First-principles data

Compound & Symmetry & Case & Method & Remark & Result \\
\hline
monoclinic Cl2 Se2 U1 & C2/m & - & r²SCAN+rVV10 & - & computed layer band gap 1.03 eV; computed layer least direct gap 1.05 eV; computed layer band gap with spin-orbit coupling 0.94 eV \\
orthorhombic Ba1 Cl1 O2 Sb1 & Cmcm & O vacancy & DD-RSH-CAM & - & transition level above valence band (+2/0) 2.37 eV; transition level below conduction band (+2/0) 2.71 eV; transition level above valence band (0/-1) 4.00 eV; transition level below conduction band (0/-1) 1.08 eV; transition level above valence band (-1/-2) 4.50 eV; transition level below conduction band (-1/-2) 0.58 eV \\
monoclinic silicon arsenide & - & As vacancy, on the 4i (0.35, 0, 0.95) site & r²SCAN+rVV10 with HSE06 band edges & further charges may be stable & zero phonon line (electron capture at charge 0) 1.00 eV; relaxation energy (electron capture at charge 0) 0.17 eV; mean phonon energy (electron capture at charge 0) 32 meV; lower bound on the Huang Rhys factor (electron capture at charge 0) 5.3; classical barrier to nonradiative capture (electron capture at charge 0) 1.05 eV; emission peak if radiative (electron capture at charge 0) 0.84 eV \\
K8At5Br3 & R-3m & - & r²SCAN+rVV10 & - & computed least direct gap 3.60 eV; computed band gap with spin-orbit coupling 2.79 eV; computed least direct gap with spin-orbit coupling 2.79 eV \\
diamond cubic silicon & Fd$\bar{3}$m & Au–Sn defect pair (Au$_\text{Si}$–Sn$_\text{Si}$) & hybrid DFT (HSE06) & another spin is within 0.1 eV & net spin moment (charge +1) 2 μB \\
triclinic B9 Rb4 S9 & P$\bar{1}$ & (001)-oriented surface, terminated by Rb over S, from the bulk band edges & DFT (r2SCAN) & - & electron affinity 0.90 eV \\
rhombohedral Al1 Ga1 Sb2 & R3m & Sb vacancy, 3a position (0, 0, 0.63), optimal growth conditions for forming this defect & r²SCAN+rVV10 with HSE06 band edges & - & formation energy with Fermi level at valence band top (charge +3) 3.08 eV; formation energy with Fermi level at valence band top (charge +2) 3.19 eV; formation energy with Fermi level at valence band top (charge -1) 3.48 eV; formation energy with Fermi level at valence band top (charge -2) 4.02 eV; formation energy with Fermi level at valence band top (charge -3) 4.65 eV \\
monoclinic Ba1 F2 O5 Te1 W1 & P2$_{1}$/c & self-trapped hole & DFT (r2SCAN) & - & trapping energy 0.85 eV; level above valence band 2.06 eV; distortion energy 1.21 eV; hopping barrier 0.45 eV \\
rhombohedral GST124 & R3m & Ge antisite on the Sb site, Wyckoff site 3a, x = 0, y = 0, z = 0.57 & r²SCAN+rVV10 with HSE06 band edges & Its formation energy is below zero at every Fermi level, so either the crystal takes up this defect in bulk, or a competing phase that would limit it isn't listed & transition level above valence band (0/-1) 0.00 eV; transition level below conduction band (0/-1) 0.40 eV \\
Pb2As3O6Br & P21/m & (001) surface, ending in Br over As & DFT (r2SCAN) & - & surface energy 0.09 J/m² \\
orthorhombic Cu2 S1 Se2 Si1 & Cmc2$_{1}$ & (110)-oriented surface, terminated by SiSeS over Cu & DFT (r2SCAN) & - & outer atoms move out from slab middle (Si) -0.73 Å; outer atoms move out from slab middle (Se) 0.21 Å; outer atoms move out from slab middle (S) 0.05 Å \\
cubic perovskite EuPdH$_{3}$ & - & - & DFT (r2SCAN) & - & nearest neighbours (Pd–H) 1.89 Å; nearest neighbours (Eu–H) 2.68 Å \\